Calculated properties

Formula	Space group	Method	Single-crystal elastic constant C46 [GPa]
CaMg2F6 (calcium magnesium fluoride)	C2/m, #12	DFT-r2SCAN	8.3